DFT results

r²SCAN+rVV10 gives InGa2P3 [Imm2] (temperature: 300) a largest principal value of the r2SCAN BTE lattice thermal conductivity tensor at 300 K of 55.81 W/(m K), a lattice contribution to the thermal conductivity at 300 K (directional average, single isotope per element, r2SCAN + BTE) of 51.76 W/(m K), a proportion of heat-carrying phonon scattering due to four-phonon interactions in an r2SCAN BTE calculation at 300 K of 18.3 %, a MFP below which phonons contribute 50% of κ_lat at 300 K (r²SCAN, BTE) of 492.5 nm, a lattice thermal conductivity along the a axis at 300 K from the Boltzmann transport equation with r2SCAN of 55.81 W/(m K) and a b-axis lattice thermal conductivity at 300 K from the Boltzmann transport equation with r2SCAN of 45.58 W/(m K).
strained cells' levels (r²SCAN, without spin-orbit coupling) predicts that Zn2Si2SbAs3 [C2] has a hole deformation potential of 1.5 eV.
r²SCAN+U predicts that BiFeO3 [Cc] has an elastic shear modulus of 44 GPa and an elastic modulus of 111 GPa.
HSE predicts that RuOs3Al12 [P-6m2] has a total magnetic moment per atom of 0.00 Bohr magnetons per atom.
r²SCAN predicts that CaV2O6 [P-3] has an elastic shear modulus of 44 GPa and an elastic modulus of 112 GPa.
GGA-PBEsol predicts that TaNiB2 [Pnma] has an incompressibility of 297 GPa.
r²SCAN predicts that Mg2HgCdZn2As4 [I41cd] (temperature: 300) has a largest principal value of the r2SCAN BTE lattice thermal conductivity tensor at 300 K of 0.51 W/(m K), a lattice contribution to the thermal conductivity at 300 K (directional average, single isotope per element, r2SCAN + BTE) of 0.48 W/(m K), a proportion of heat-carrying phonon scattering due to four-phonon interactions in an r2SCAN BTE calculation at 300 K of 18.7 %, a MFP below which phonons contribute 50% of κ_lat at 300 K (r²SCAN, BTE) of 44.0 nm, a lattice thermal conductivity along the a axis at 300 K from the Boltzmann transport equation with r2SCAN of 0.51 W/(m K) and a b-axis lattice thermal conductivity at 300 K from the Boltzmann transport equation with r2SCAN of 0.51 W/(m K).
r²SCAN+rVV10 predicts that Zn2BiSb3 [P41] has a calculated density of 6.18 g/cm³ and a cohesive energy of 2.38 eV atom⁻¹.